DFT results

Calculations on an Au_Ti center in trititanium aluminide [#194] (1 in 18) with DFT-r2SCAN yield a substitution energy of -0.1 eV.
Calculations on a Co_Fe center in PtIr2Fe [#119] (1 in 8) with DFT-PBEsol yield a substitution energy of 0.3 eV.
With DFT-r2SCAN, we obtain for a Mn_Fe center in FeRuBa2O6 [#225] (1 in 4) (remark: not the ground state; doubtful: it includes the strain energy of another functional's geometry) a substitution energy of -0.9 eV.
Calculations on a Si_As center (site 4 of 4) in ordered In0.875Ga0.125As [#3] (1 in 16) with DFT-r2SCAN yield a substitution energy of 1.6 eV.
With MACE-MPA-0 (machine-learned potential), we obtain for a Cd_Sb center (3-fold site) in Sb4Te3 [#166] (1 in 16) a substitution energy of 0.2 eV.
With SOGGA, we obtain for an As_N center (next to 3 Sc and 3 Zr) in Zr5Sc3N8 [#166] (1 in 16) (remark: doubtful: it includes the strain energy of another functional's geometry) a substitution energy of 4.6 eV.
With DFT-r2SCAN, we obtain for a Cd_Hg center in SnHgAg2Te4 [#121] (1 in 4) a substitution energy of -0.7 eV.
With r2SCAN+D3(BJ), we obtain for a Ta_Nb center in MoWNbS6 [#156] (1 in 4) (remark: doubtful: the cells may differ in a second way, such as a distortion that only some of them made, so their differences needn't come from the stated change) a substitution energy of 0.0 eV.
Calculations on Zn substituting for In in AgIn2SbTe2 [Cm] (1 in 12) with DFT-r2SCAN yield a substitution energy of 0.2 eV.
With DFT-r2SCAN, we obtain for an Au_Nb center (5-fold site) in Nb5Ba2O9 [#123] (1 in 10) a substitution energy of 4.3 eV.
With vdW-DF3-opt1, we obtain for S substituting for N (site 1 of 5) in InAl5N5As [P3m1] (1 in 15) (remark: doubtful: it includes the strain energy of another functional's geometry) a substitution energy of 2.0 eV.
Calculations on a Se_Hg center in cinnabar-type mercury monoxide (1 in 12) with DFT (LDA) (remark: doubtful: it includes the strain energy of another functional's geometry) yield a substitution energy of 0.9 eV.